Simulation summary

| Compound | Symmetry | Theory | Result |
|---|---|---|---|
| rhombohedral InGaS$_3$ | #161 | PBE+D3 | G$_H$ 17.70 GPa; isotropic Young's modulus in the Voigt–Reuss–Hill (VRH) scheme 49.27 GPa; elastic modulus C$_{11}$ 126.0 GPa; elastic modulus C$_{12}$ 79.06 GPa; elastic modulus C$_{13}$ 43.17 GPa; elastic modulus C$_{33}$ 112.3 GPa |
| rock-salt CaTe | Fm-3m | PBE | G$_H$ 23.79 GPa; isotropic Young's modulus in the Voigt–Reuss–Hill (VRH) scheme 58.89 GPa; elastic modulus C$_{11}$ 83.31 GPa; elastic modulus C$_{12}$ 14.48 GPa; elastic modulus C$_{44}$ 18.51 GPa; ν$_{VRH}$ 0.238 |
| HfTa2C3 | Immm | PET-OMat-S (machine-learned potential) | G$_H$ 190.0 GPa; isotropic Young's modulus in the Voigt–Reuss–Hill (VRH) scheme 466.7 GPa; highest Γ-point phonon frequency of the simulation cell 637.3 cm⁻¹; formation energy referenced to the Fm$\bar{3}$m phases of TaC and HfC -33.51 meV/atom; ν$_{VRH}$ 0.228; polycrystalline longitudinal elastic wave velocity v$_l$ 6.262 km s⁻¹ |
| luzonite-type InGa$_3$N$_4$ | - | PBE | G$_H$ 85.05 GPa; isotropic Young's modulus in the Voigt–Reuss–Hill (VRH) scheme 215.7 GPa; formation energy referenced to the F$\bar{4}$3m phases of InN and GaN 42.32 meV/atom; ν$_{VRH}$ 0.268; estimated Vickers hardness (empirical correlation) 12.84 GPa; polycrystalline longitudinal elastic wave velocity v$_l$ 6.593 km s⁻¹ |
| orthorhombic FeCoNi$_2$ | #25 | PET-OMat-S (machine-learned potential) | G$_H$ 77.50 GPa; isotropic Young's modulus in the Voigt–Reuss–Hill (VRH) scheme 203.9 GPa; ν$_{VRH}$ 0.315; polycrystalline longitudinal elastic wave velocity v$_l$ 5.733 km s⁻¹; v$_t$ (polycrystal) 2.978 km s⁻¹; Debye characteristic temperature from elastic data 445.8 K |
| CoAg | P4/nmm | EAM (force field) | G$_H$ 45.98 GPa; isotropic Young's modulus in the Voigt–Reuss–Hill (VRH) scheme 123.9 GPa; elastic modulus C$_{11}$ 209.3 GPa; elastic modulus C$_{12}$ 82.17 GPa; elastic modulus C$_{13}$ 121.9 GPa; elastic modulus C$_{33}$ 151.0 GPa |
| triclinic In$_4$YGaAl$_6$N$_{12}$ | #1 | PBEsol | G$_H$ 75.02 GPa; isotropic Young's modulus in the Voigt–Reuss–Hill (VRH) scheme 195.3 GPa; highest Γ-point phonon frequency of the simulation cell 739.4 cm⁻¹; formation energy referenced to the Cm phases of In$_2$GaAl$_3$N$_6$ and In$_2$YAl$_3$N$_6$ -0.174 meV/atom |
| TiNbGe4 | F222 | PET-OMat-S (machine-learned potential) | G$_H$ 83.74 GPa; isotropic Young's modulus in the Voigt–Reuss–Hill (VRH) scheme 205.2 GPa; ν$_{VRH}$ 0.225; polycrystalline longitudinal elastic wave velocity v$_l$ 5.691 km s⁻¹; v$_t$ (polycrystal) 3.389 km s⁻¹; Debye characteristic temperature from elastic data 439.9 K |